Task: estimate the PBEsol ΔSCF on r²SCAN+rVV10 geometries result for a surface Rh atom (bonded to 9 Rh, and to C of the adsorbate; 0.1 Å above the adsorbate-free surface's top heavy atom) beside reacted ZnEt2 (split into C2H5Zn (on Rh) and C2H5 (on Rh)) on uncovered (111) face of rhodium (adsorbed at an areal density of 1.01/nm²) (remark: its lab check passed, but had no case like this; other products may be lower).
Answer: Rh 3d5/2 binding energy (referenced to the Fermi level, calibrated to one measured line) 307.03 eV and Rh 3d5/2 chemical shift referenced to the substrate's own Rh 3d5/2 line -0.19 eV

Q: What does rev-vdW-DF2 give for loss of one Cl atom from adsorbed Al(CH₃)Cl₂ to the surface, forming Al(CH₃)Cl* and Cl*, on Al-terminated Al₃Ti(110) (remark: this method missed its lab check)?
A: The activation energy from the adsorbed reactant is 0.23 eV and the transition-state energy referenced to the vapour-phase reactant is -1.54 eV.